First-principles data

- Mg2 Sn1 Y1 (space group P4/mmm, No. 123): r2SCAN intraband plasma frequency 4.75 eV, square root of the mean-square Fermi velocity 8.09 ×10⁵ m/s, ρ0λ product 18.1 ×10⁻¹⁶ Ω m², lowest Drude plasma frequency 4.49 eV, largest intraband plasma frequency 4.88 eV, figure of merit ρλ along the optimal transport axis 17.5 ×10⁻¹⁶ Ω m²
- AgSb (space group C2/m): r2SCAN ΔEf 0.11 eV atom⁻¹
- In1 La2 O6 Y1 (space group P21/c, No. 14): r2SCAN ratio of bulk modulus to shear modulus 2.41, longitudinal elastic wave velocity (vl) 6.00 km/s, shear wave velocity 3.10 km/s, vm 3.47 km/s, Debye temperature 422 K, lower limit of lattice thermal conductivity 1.1 W/mK
- Ba2 Se4 Si1 (space group Pnma, No. 62): r2SCAN+rVV10 b-axis electron effective mass 0.30 m_e, electron effective mass along c 0.58 m_e, effective electron mass in the a direction 3.5 m_e
- H2 I1 La1 O2 (space group P21/m, No. 11): r2SCAN theoretical min. direct gap 3.38 eV, theoretical SOC-corrected band gap 3.07 eV
- Ba1 Li1 Lu1 O3 (space group Cmcm, No. 63): r2SCAN effective electron mass in the a direction 0.31 m_e, b-axis electron effective mass 0.82 m_e, electron effective mass along c 1.2 m_e
- Ca2 Mg3 Pt2 (space group C2/m, No. 12): r2SCAN ε″ (interband, 0.5 eV) 65, ε″ (interband, 0.75 eV) 38, ε″ (interband, 1 eV) 33, ε″ (interband, 1.25 eV) 30, ε″ (interband, 1.5 eV) 22, ε″ (interband, 2 eV) 9.2
- Tl2SrSe2 (space group R-3m): r2SCAN+rVV10 shifted to the HSE06 gap refractive index n (λ → ∞) 2.77, high-frequency dielectric constant 7.70, real part of the complex refractive index at 589 nm 3.14, long-wavelength Δn 0.063, 589 nm birefringence 0.163, lowest photon energy with direct absorption coefficient α_dir ≥ 1 μm⁻¹ 2.28 eV